Calculated properties

Within r2SCAN+rVV10 shifted to the HSE06 gap, MgGa2SnAs4 (space group I-42m) is found to have an ordinary index no at 589 nm (E ⊥ c) of 3.82 and a refractive index nc at 589 nm of 3.88.
Within r2SCAN+rVV10 shifted to the HSE06 gap, C15H16N2S (space group P-1) is found to have a n(589 nm) at 38° from the b axis of 1.65, an index of refraction at 24° to the a-axis for a wavelength of 589 nm of 1.93 and an index of refraction at 589 nm for light polarized 20° from the c-axis of 2.00.
GeSF2 (space group Pnna) was studied in r2SCAN+rVV10 shifted to the HSE06 gap, where its refractive index na at 589 nm equals 1.90, its nb(589 nm) equals 1.85 and its refractive index nc at 589 nm equals 1.75.
Within r2SCAN shifted to the HSE06 gap, PbCrIO6 (space group P312) is found to have an ordinary index no at 589 nm (E ⊥ c) of 2.17 and a refractive index nc at 589 nm of 2.09.
Within r2SCAN shifted to the HSE06 gap, KSc2InS4 (space group P-6m2) is found to have an ordinary index no at 589 nm (E ⊥ c) of 2.90 and a refractive index nc at 589 nm of 2.86.
Ca2HfO4 (space group Pbca) was studied in r2SCAN shifted to the HSE06 gap, where its refractive index na at 589 nm equals 1.91, its nb(589 nm) equals 1.90 and its refractive index nc at 589 nm equals 1.92.
NaCaBiO3 (space group C2/c) was studied in r2SCAN shifted to the HSE06 gap + SOC, where its index of refraction at 33° to the a-axis for a wavelength of 589 nm equals 2.39, its nb(589 nm) equals 2.71 and its index of refraction at 589 nm for light polarized 53° from the c-axis equals 2.78.
Within r2SCAN+rVV10 shifted to the HSE06 gap, Cs2Hg2PdCl8 (space group C2/m) is found to have an index of refraction at 589 nm for light polarized 16° from the c-axis of 1.80, a nb(589 nm) of 1.85 and an index of refraction at 38° to the a-axis for a wavelength of 589 nm of 2.01.
Within r2SCAN+rVV10 shifted to the HSE06 gap, KLiCuBr4 (space group P-1) is found to have an index of refraction at 589 nm for light polarized 51° from the c-axis of 1.94, an index of refraction at 43° to the a-axis for a wavelength of 589 nm of 2.20 and an index of refraction at 589 nm for light polarized 45° from the c-axis of 2.86.
Within r2SCAN+rVV10 shifted to the HSE06 gap, Ag3Br2Cl4 (space group C2/m) is found to have a nb(589 nm) of 1.29, an index of refraction at 22° to the a-axis for a wavelength of 589 nm of 1.89 and an index of refraction at 589 nm for light polarized 41° from the c-axis of 2.42.
Tl3Dy2SbTe6 (space group C2/m) was studied in r2SCAN+rVV10 shifted to the HSE06 gap, where its index of refraction at 25° to the a-axis for a wavelength of 589 nm equals 4.27, its index of refraction at 589 nm for light polarized 43° from the c-axis equals 4.82 and its nb(589 nm) equals 5.12.
MnPaTiO6 (space group C2/c) was studied in r2SCAN+U shifted to the HSE06 gap, where its index of refraction at 589 nm for light polarized 28° from the c-axis equals 2.23, its index of refraction at 34° to the a-axis for a wavelength of 589 nm equals 2.38 and its nb(589 nm) equals 2.59.
Rb6Pd3Br4Cl8 (space group Amm2) was studied in r2SCAN+rVV10 shifted to the HSE06 gap, where its refractive index na at 589 nm equals 1.62, its nb(589 nm) equals 1.84 and its refractive index nc at 589 nm equals 1.90.
Na2Cr2SbS6 (space group C2/m) was studied in r2SCAN shifted to the HSE06 gap, where its refractive index along c* at a wavelength of 589 nm equals 2.59, its refractive index na at 589 nm equals 3.40 and its nb(589 nm) equals 3.43.
Within r2SCAN shifted to the HSE06 gap, LiHgPuO5 (space group C2/c) is found to have a nb(589 nm) of 2.31, an index of refraction at 12° to the a-axis for a wavelength of 589 nm of 2.37 and an index of refraction at 589 nm for light polarized 34° from the c-axis of 2.54.
Within r2SCAN+U shifted to the HSE06 gap, Mg2Co3O8 (space group P-1) is found to have an index of refraction at 589 nm for light polarized 28° from the c-axis of 2.62, an index of refraction at 21° to the a-axis for a wavelength of 589 nm of 2.84 and a n(589 nm) at 32° from the b axis of 3.18.
Within r2SCAN shifted to the HSE06 gap, BaGa2O4 (space group P6_322) is found to have an ordinary index no at 589 nm (E ⊥ c) of 1.78 and a refractive index nc at 589 nm of 1.76.
Within r2SCAN shifted to the HSE06 gap, Sr2HgO2Br2 (space group C2/m) is found to have a nb(589 nm) of 1.91, a refractive index along c* at a wavelength of 589 nm of 1.93 and a refractive index na at 589 nm of 2.00.
Within r2SCAN shifted to the HSE06 gap, Cs(NH3)NH2 (space group Pnma) is found to have a refractive index na at 589 nm of 1.63, a nb(589 nm) of 1.70 and a refractive index nc at 589 nm of 1.63.
Within r2SCAN shifted to the HSE06 gap, RbRhH4 (space group P-1) is found to have a n(589 nm) at 20° from the b axis of 1.85, an index of refraction at 589 nm for light polarized 47° from the c-axis of 1.93 and a refractive index na at 589 nm of 3.00.
Mn5SnO8 (space group C2) was studied in r2SCAN+U shifted to the HSE06 gap, where its index of refraction at 589 nm for light polarized 14° from the c-axis equals 2.16, its nb(589 nm) equals 2.42 and its index of refraction at 28° to the a-axis for a wavelength of 589 nm equals 2.41.
YNbCo2Sb2 (space group Pmn21) was studied in r2SCAN shifted to the HSE06 gap, where its refractive index na at 589 nm equals 5.63, its nb(589 nm) equals 5.79 and its refractive index nc at 589 nm equals 5.98.
Fr2Se2 (space group Immm) was studied in r2SCAN+rVV10 shifted to the HSE06 gap, where its refractive index na at 589 nm equals 1.88, its nb(589 nm) equals 2.11 and its refractive index nc at 589 nm equals 1.90.
IrBrF2 (space group C2/m) was studied in r2SCAN+rVV10 shifted to the HSE06 gap, where its index of refraction at 589 nm for light polarized 30° from the c-axis equals 1.86, its index of refraction at 39° to the a-axis for a wavelength of 589 nm equals 2.15 and its nb(589 nm) equals 2.32.
Within r2SCAN+rVV10 shifted to the HSE06 gap, CsHfSe2F (space group P2_1/m) is found to have an index of refraction for 589 nm light polarized perpendicular to the bc-plane of 2.11, a refractive index nc at 589 nm of 2.43 and a nb(589 nm) of 2.97.
Within r2SCAN shifted to the HSE06 gap, K2WO2(P2O7) (space group C2/c) is found to have an index of refraction at 589 nm for light polarized 20° from the c-axis of 1.67, a nb(589 nm) of 1.69 and an index of refraction at 11° to the a-axis for a wavelength of 589 nm of 1.70.
CmMnAsO (space group P4/nmm) was studied in r2SCAN shifted to the HSE06 gap, where its ordinary index no at 589 nm (E ⊥ c) equals 3.58 and its refractive index nc at 589 nm equals 3.37.
Within r2SCAN shifted to the HSE06 gap, ordered Sn0.5Ge0.5F3 (space group C2/c) is found to have a nb(589 nm) of 1.64, an index of refraction at 589 nm for light polarized 30° from the c-axis of 1.65 and an index of refraction at 17° to the a-axis for a wavelength of 589 nm of 1.66.
Within r2SCAN shifted to the HSE06 gap, RbPbBiO3 (space group P2_1/m) is found to have an index of refraction at 14° to the a-axis for a wavelength of 589 nm of 2.20, an index of refraction at 589 nm for light polarized 19° from the c-axis of 2.28 and a nb(589 nm) of 2.34.
Within r2SCAN+rVV10 shifted to the HSE06 gap, Na3USn2Se6 (space group C2/m) is found to have a refractive index along c* at a wavelength of 589 nm of 2.78, a n(589 nm) at 37° from the b axis of 3.18 and an index of refraction at 37° to the a-axis for a wavelength of 589 nm of 3.23.
Within r2SCAN+U shifted to the HSE06 gap, Mn2Nb3VO12 (space group Pc) is found to have an index of refraction at 589 nm for light polarized 12° from the c-axis of 2.46, an index of refraction at 12° to the a-axis for a wavelength of 589 nm of 2.57 and a nb(589 nm) of 2.65.
C6H14CuN2O5 (space group C2/c) was studied in r2SCAN+rVV10 shifted to the HSE06 gap, where its refractive index nc at 589 nm equals 1.54, its nb(589 nm) equals 1.56 and its index of refraction for 589 nm light polarized perpendicular to the bc-plane equals 1.68.